At the LDA level, rhombohedral ZnSc2O4 [R3m] (remark: doubtful: it includes the strain energy of another functional's geometry) shows an E_form of -3.37 eV atom⁻¹.
At the LDA level, hexagonal TaCrS4 [P-6m2] (+1.5% (0001) biaxial strain) shows a density of states N(E) averaged over approximately EF ± 0.2 eV of 0.475 states/eV per atom.
According to PBE, rhombohedral TaNbLi2O6 [R-3] (R-3 ordering, 0% unlike pairs) has a cell volume per atom of 11.5 Å³ per atom.
According to MACE-MPA-0+D3(BJ) (machine-learned potential), tetragonal ScYN2 [P-4m2] has an elastic constant C44 of 45.23 GPa.
According to SevenNet-0 (machine-learned potential), SrRu2As2 [I4/mmm] (-2% uniaxial strain along [100]) has an energy relative to the unstrained structure of 2.039 meV/atom and a σ (uniaxial, tension positive) of -1.575 GPa.
At the GFN1-xTB (tight binding) level, orthorhombic B5N2As3 [Imm2] shows a direction-averaged hole mass mh (harmonic mean) of 0.293 m_e, an arithmetic mean of the Voigt and Reuss shear moduli of 150.2 GPa and a Young's modulus E in the Hill approximation of 362.7 GPa.
According to PBE, a two-dimensional crystal of ZrHfS4 (isotropic in-plane strain of +3%) (remark: doubtful) has a conduction-band effective mass of 0.61 m_e.
At the LDA level, hexagonal ZrMoN2 [P-6m2] shows an elastic constant C13 of 241.9 GPa, an elastic constant C33 of 459.3 GPa, an elastic constant C44 of 153.9 GPa, a ν_VRH of 0.308, a vL (polycrystal) of 7.733 km/s and a vt (polycrystal) of 4.075 km/s.
At the SCAN level, monoclinic Sn2CdSe2Te [C2/c] (C2 ordering, 56% unlike pairs) (remark: doubtful: it includes the strain energy of another functional's geometry) shows an E_form of -0.35 eV atom⁻¹.
At the PBE level, monoclinic NiPtW2 [C2/m] shows a density of 17.44 g/cm^3, a mean distance to the closest neighbouring atom of 2.686 Å, a unit-cell edge length a of 9.220 Å, a cell parameter along the b axis of 2.847 Å, a c lattice constant of 4.595 Å and a β (conventional cell) of 101.0 °.
According to PBEsol, cubic Cd4TeS3 [P-43m] (+2.4% [111] uniaxial strain) (remark: without LO-TO splitting) has a maximum zone-center phonon frequency (no LO-TO splitting) of 264 1/cm.
According to SevenNet-l3i5+D3(BJ) (machine-learned potential), WMoS2Se2 [Pm] (+3% uniaxial strain along [100]) has a cell volume per atom of 18.5 Å³ per atom.